First-principles data

beta-Si₃N₄ (space group P6₃/m), Y atom occupying a Si lattice site
functional: DD-RSH-CAM
remark: this charge state isn't settled
nearest-neighbour Y–N distance, charge state +2: 2.20 Å
off-center distance of the Y dopant, charge state +2: 2.23 Å
nearest-neighbour Y–N distance, charge state +1: 2.19 Å
off-center distance of the Y dopant, charge state +1: 2.09 Å
nearest-neighbour Y–N distance, charge state 0: 2.16 Å
off-center distance of the Y dopant, charge state 0: 2.08 Å

the reaction W(CH3)3* → W(CH3)2* + CH3* on W(110)
functional: optB88-vdW//rev-vdW-DF2
remark: the same calculation in rev-vdW-DF2 missed its lab check
ETS − EIS, with the adsorbed reactant as initial state: 0.18 eV

NH* adlayer on hexagonal MoSi₂(10-11) (Si termination), lateral cell area: 1.07 nm²
functional: rev-vdW-DF2
remark: not checked against measurements
ΔEf per adsorbate at 0.9 nm^-2 vs. NH₃(g) and H₂(g), mean: -0.66 eV
ΔEf per adsorbate at 5.6 nm^-2 vs. NH₃(g) and H₂(g), mean: -0.68 eV
ΔEf per adsorbate at 7.5 nm^-2 vs. NH₃(g) and H₂(g), mean: -0.66 eV
ΔEf per adsorbate at 9.4 nm^-2 vs. NH₃(g) and H₂(g), mean: -0.63 eV
ΔEf per adsorbate at 11.2 nm^-2 vs. NH₃(g) and H₂(g), mean: -0.56 eV

AlEt2Cl adsorbed on bare Cu(111), intact molecule, surface coverage 1.14 nm^-2
functional: r2SCAN+rVV10
remark: this method missed its lab check; counts from the monomer, though the vapour can be largely dimers
adsorption energy E_ads (negative = exothermic): -1.58 eV

slab model of the orthorhombic Pca21 ZrO₂ (100) surface (free-standing, 6 cation layers), 2 Y_Zr (2nd cation layer) + 1 V_O per 1×2 cell, cell area 51 Å², clean slab, polar axis ∥ [001]
functional: LDA on r2SCAN+rVV10 geometries
remark: the same calculation in r2SCAN+rVV10 missed its lab check; the doped film is only metastable; the doped film is only metastable with the dopants in the middle
yttrium segregation energy with respect to the slab center (negative values favor segregation): -0.158 eV per Y

Ru(0001) (clean surface), HfCl4 adsorbed on a full inhibitor layer of iodoethane (bound by EtI → C2H4* + I* + ½ H2; 2.5 per nm²), slab cell with a surface area of 1.57 nm²
functional: transition-state theory on r2SCAN+rVV10
remark: not checked against measurements; the inhibitors move aside, over an unknown barrier; with estimated vibrations
Arrhenius activation energy for molecular desorption (250 °C): 0.52 eV
log10(A_des / s⁻¹) for molecular desorption at 250 °C: 17.6
log10 of the molecular desorption rate constant in s⁻¹ at 150 °C: 11.4
log10 of the molecular desorption rate constant in s⁻¹ at 250 °C: 12.6

Au₂HfAl (space group Fm-3m)
functional: RPBE + Boltzmann transport with electron-phonon scattering
remark: the same calculation in r2SCAN missed its lab check; the lattice has imaginary phonons at 295 K in one or more functionals
phonon-limited electrical resistivity at 295 K: 31.1 μΩ-cm
phonon-limited electron mean free path at 295 K, calculated as ρλ divided by the phonon-limited resistivity: 4.44 nm

diamond cubic Si (space group Fd-3m), Zr interstitial, charge +2, spin 1, about C3v symmetry, nucleus: Si with 4 Si at 2.34 to 2.46 Å and 1 Zr at 2.85 Å, 2.85 Å from the atom with the most spin, mean of 3 alike
functional: r2SCAN on HSE06 geometries
net spin within the atom's Voronoi cell: 0.125 electrons

SiH₂Cl + CH₃Cl abstraction channel of the gas-phase SiH₂Cl₂ + CH₃ reaction
functional: ωB97M-V//ωB97X-D3(BJ)
Eckart tunneling coefficient of the highest-lying transition state at 100 °C: 1.1
Eckart tunneling coefficient of the highest-lying transition state at 200 °C: 1.1
Eckart tunneling coefficient of the highest-lying transition state at 300 °C: 1.1
Eckart tunneling coefficient of the highest-lying transition state at 400 °C: 1

bond-breaking step that turns adsorbed PF₂ into adsorbed PF plus fluorine adatom on Al/Rh-terminated RhAl(110)
functional: r2SCAN+rVV10//rev-vdW-DF2
remark: the same calculation in rev-vdW-DF2 missed its lab check; the saddle has no imaginary mode on a rigid slab
ETS − EIS, with the adsorbed reactant as initial state: 0.40 eV

reaction CH₂C(CH)C(CH₂)CH₂* → CH₂C(CH₂)C(CH)CH* + H* on Ru/Si-terminated CsCl-type RuSi(110)
functional: r2SCAN+rVV10//rev-vdW-DF2
remark: the same calculation in rev-vdW-DF2 missed its lab check
ETS − EIS, with the adsorbed reactant as initial state: 0.73 eV

the aqueous oxidation of the Si-C bond of SiF3-CH3 (a cluster model of a low-k organosilicate) by H2O2, 3 further explicit waters, etchant at 1 mol/L, multistep oxidation
functional: DLPNO-CCSD(T)/CBS//B3LYP-D4 plus ωB97M-V/SMD solvation
remark: this method missed its lab check; in ωB97M-V/SMD it lies below a neighboring minimum, so is no barrier from that side
ΔG at 25 °C from the separated reactants to the first transition state (Si–O bond formation with hydrogen transfer): 62.1 kJ mol⁻¹

Be_Zn at the 180° domain wall parallel to (21-30) in hexagonal wurtzite ZnO, IDB* inversion domain boundary, kinks every 2½ unit cells, wall step by motion of these kinks, defect charge 0, 1 defect per 89 Å² of wall
functional: r2SCAN+rVV10
remark: not checked against measurements
Eb (wall step through the defect, easier direction): 0.671 eV
migration barrier for the domain-wall step through the defect, harder direction: 0.673 eV
highest overall energy barrier for domain-wall motion past the defect in the easier direction: 0.671 eV
highest overall energy barrier for domain-wall motion past the defect in the harder direction: 0.691 eV
domain-wall motion barrier without the defect, for the same wall area: 0.491 eV

gaseous Al(NMe2), name: (dimethylamido)aluminium
functional: ωB97M-V//ωB97X-D3(BJ)
E(cation//cation) − E(cation//neutral): -0.52 eV

C–F bond scission of adsorbed CF to C* and F* on Ir(211)
functional: RPBE//rev-vdW-DF2
ETS − EIS, with the adsorbed reactant as initial state: 1.22 eV

polar orthorhombic (Pca21) ZrO2 with Al on 3.12% of the cation sites and F on 1.56% of the anion sites, stress-free, one quasi-random Zr31AlO63F cell, single domain, axis 1 the long one and 3 along the polarization as counted from fluorite
functional: hybrid DFT (HSE06)
remark: not checked against measurements
elastic constant C11: 323 GPa
elastic constant C22: 396 GPa
elastic constant C33: 393 GPa
elastic constant C23: 131 GPa
elastic constant C13: 91 GPa
elastic constant C12: 123 GPa

bare α-quartz SiO2(0001), closed by siloxane bridges, recoil ejection of O from the surface, kick 25° from the outward normal at a random open azimuth to the O atom, which has 2 O-Si bonds to the surface and is outermost, 1.44 nm² cell at 0 K, one trajectory after a recoil of 11.57 eV
functional: r2SCAN molecular dynamics
maximum attractive force on the departing O atom: 7.61 eV/Å
oxygen height increase Δh at peak force: 0.87 Å
ejection angle from the surface normal as the O clears the surface: 39 degrees
surface-parallel component of the O kinetic energy at escape: 0.53 eV
E_kin of the slab at the instant the ejected O clears the surface: 1.17 eV
max. displacement in the slab as the O gets clear: 0.68 Å

Cs₅Cd₂Tl₁₁ (space group Amm2), at the r2SCAN equilibrium geometry, lattice constants ordered a < c < b
functional: LAK
a-axis ρ₀λ figure of merit in the constant-mean-free-path approximation: 24.6 ×10⁻¹⁶ Ω m²
product of bulk resistivity and electron mean free path for current along b, with constant mean free path: 238 ×10⁻¹⁶ Ω m²
ρ₀λ product along c (constant mean free path approximation): 357 ×10⁻¹⁶ Ω m²
ρλ (constant λ, from direction-averaged σ): 63.0 ×10⁻¹⁶ Ω m²

amorphous phase of Hf₂Si₂O₅N₂, reaction Hf-N + HF → Hf-F + H-N of one molecule with one Hf-N bond, one typical bond, r = 2.21 Å, θ(Hf–N–X) = 99°/104°/120°, nearest neighbors of attacked Hf: 5 O and 1 N, of leaving N: 1 Si and 3 Hf
functional: rev-vdW-DF2 on r2SCAN+rVV10 geometries
remark: the same calculation in r2SCAN+rVV10 missed its lab check on reaction energies; a learned potential made the glass; other bonds change too; the search is unsure in glasses with a metal; the molecule splits at another bond first; the attacked bond doesn't fully break
energy of reaction from the separated gas molecule and glass, negative when energetically favored: -0.42 eV

rock salt Al0.67Sc0.33N with Lu on 8.33% of the cation sites, stress-free, one quasi-random Al28Sc16Lu4N48 cell
functional: DFT (PBEsol)
remark: not checked against measurements
cell length a: 4.277 Å

amorphous InGaO_x (In/Ga = 1/2), O atom (bonded to 4 Ga; 3.54 Å from the defect) at interstitial H (charge -1; as a hydroxyl; nearest metals Ga at 2.4 Å, In at 2.5 Å, In at 2.8 Å, Ga at 2.9 Å and Ga at 3.0 Å)
functional: HSE06 on r2SCAN geometries
remark: such values missed their lab check; a learned potential made the glass; it may ionize in a larger cell; metals trap two of the electrons, and in HSE06 such forms are almost never as stable as charge +1
¹⁷O quadrupolar coupling constant C_Q: 2.02 MHz

wurtzite-structure AlN containing 4.17 at.% lithium and 8.33 at.% titanium relative to total cations, zero stress, single Al₄₂Ti₄Li₂N₄₈ SQS, homogeneous polarization switching via the nonpolar h-BN-like phase
functional: r2SCAN+rVV10
remark: this method missed its lab check; real films switch at far lower fields
theoretical intrinsic coercivity from the steepest slope of the polarization-reversal path, forward: 22.7 MV/cm
intrinsic switching field from the maximum slope of the energy path, backward: 22.5 MV/cm

reaction of HCl with WO₂(OH)–OWO₂OH (model compound for WO₃) that cleaves the W–O linkage in aqueous solution, route starting with metal binding of the new group, in 1 M pre-associated etchant with 3 extra explicit solvent waters
functional: ωB97M-V/C-PCM//B3LYP-D4
remark: this method missed its lab check; rough, as its top isn't a saddle; the metal has fewer neighbors than in many solids, so may react far more easily than its film; the metal may hold too few waters; ωB97M-V's barriers on metals are below measured ones; forms with a further bridge, which can be much lower, were left out
ΔG‡(25 °C, largest rise from reactants or any earlier minimum): 60.9 kJ mol⁻¹
log10 of the per-bond transition state theory rate in s⁻¹ at 25 °C with 1 M preformed etchant complex: 2.1

the reaction Sc(CH3NC(CH3)NCH2)(Me-amd)* → Sc(Me-amd)* + CH3NC(CH3)NCH2* on Sc/Si-terminated ScSi(010) (axes c < a < b), Me-amd: N,N'-dimethylacetamidinate
functional: harmonic transition-state theory on RPBE//rev-vdW-DF2
remark: the program warned about an electronic state
log10(k1/s⁻¹), forward step, T = 200 °C: -9.1
log10(k1/s⁻¹), forward step, T = 300 °C: -5.4
log10(k1/s⁻¹), forward step, T = 400 °C: -2.7
log10 of the reverse rate constant in s⁻¹ at 300 °C, per site at unit coverages: 6.2